Simulation summary

Compound	System	Method	Remark	Energy required for desorption of the etch product [eV]
fluorinated monoclinic ZrO2(-111), with 18.0 F per nm²	reaction Zr(NH3)2* + 4 F* → Zr vacancy + ZrF4(NH3)2(g) at a top Zr atom (originally bonded to 6 F; already out on the surface, 6.4 Å from its lattice site), in a rebuilt form of the surface, 1.33 nm² cell	HSE06-D3(BJ)//r2SCAN+rVV10	not checked against measurements; the last uptake includes an O atom's return to its site; the surface has many rebuilt forms, and lower ones may exist; the surface is metastable, as it has a lower form	3.57
six-coordinate site of α-AlF3(01-12)	reaction AlBr* + 2 F* → Al vacancy + AlF2Br(g) at a top Al atom (originally bonded to 6 F), 1.92 nm² slab cell	r2SCAN+rVV10	not checked against measurements	5.59
ScF3(100), fivefold site	reaction Sc(SCH3)3* → Sc vacancy + Sc(SCH3)3(g) at a top Sc atom (originally bonded to 5 F), 1.62 nm² slab cell	RPBE//r2SCAN+rVV10	not checked against measurements; a state may be metastable; includes a rearrangement of the surface; the vacancy's form may be peculiar to r2SCAN+rVV10	3.56